{"compound": "CaFe2PAs", "space_group": "I4mm", "system": "neutral As-on-P antisite, 25-atom cell", "method": "PBEsol", "electronic DOS in a window of about ±0.4 eV centered on the Fermi energy [states/eV per atom]": 0.561}
{"compound": "Ag3O4 (silver(II,III) oxide)", "space_group": "#14", "method": "PBEsol", "remark": "doubtful", "electronic DOS in a window of about ±0.4 eV centered on the Fermi energy [states/eV per atom]": 0.410}